{"formula": "BeCdHgS3", "sg": "Cm, monoclinic", "xc": "DFT-PBEsol", "atomic volume [Å³/atom]": 21}
{"formula": "GaAl6P4As3", "sg": "R3m, rhombohedral", "case": "-2% biaxial strain parallel to (11-20)", "xc": "DFT-HSE06", "calculated smallest direct gap [eV]": 2.364}
{"formula": "V4Ni", "sg": "C2/m, monoclinic", "case": "-3% biaxial strain parallel to (001)", "xc": "DFT-PBEsol", "lowest zone-center optical phonon frequency (negative if imaginary) [cm⁻¹]": 139.8}
{"formula": "In4GaAsBi4", "sg": "R3m, rhombohedral", "case": "in the unit cell of In4GaAsSb4", "xc": "DFT-HSE06", "calculated bandgap energy [eV]": 0.0}
{"formula": "Mo2Cr3Fe", "sg": "R-3m", "xc": "DFT-HSE06", "remark": "without LO-TO splitting", "highest Γ-point phonon frequency [cm⁻¹]": 358}
{"formula": "Ta3TiRh2", "sg": "P4mm, tetragonal", "xc": "DFT-r2SCAN", "N(E) within ~0.2 eV of E_F [states/eV per atom]": 0.783}
{"formula": "ordered In0.6Ga0.4P0.4Sb0.6", "sg": "R3m, rhombohedral", "case": "+0.5% uniaxial strain parallel to [0001]", "xc": "DFT-r2SCAN", "remark": "without LO-TO splitting", "highest Γ-point phonon frequency [cm⁻¹]": 317}
{"formula": "Ga2NAs", "sg": "R3m, rhombohedral", "xc": "DFT-r2SCAN", "atomic volume [Å³/atom]": 17}
{"formula": "KScTe2", "sg": "P63/mmc, hexagonal", "xc": "DFT (LDA)", "atomic volume [Å³/atom]": 30}
{"formula": "Sc2LaNi", "sg": "P4mm, tetragonal", "xc": "DFT (LDA)", "E_f [eV/atom]": -0.1}
{"formula": "CoPtB2", "sg": "Amm2", "xc": "revTPSS", "N(E) within ~0.2 eV of E_F [states/eV per atom]": 0.431, "avg. Fermi velocity v_F [10⁵ m/s]": 3.984}
{"formula": "HfS2", "sg": "R-3m, rhombohedral", "case": "-0.5% uniaxial strain parallel to [0001]", "xc": "DFT (LDA)", "energy relative to the unstrained structure [meV atom⁻¹]": 0.188, "longitudinal stress in uniaxial tension (+) or compression (−) [GPa]": -0.195}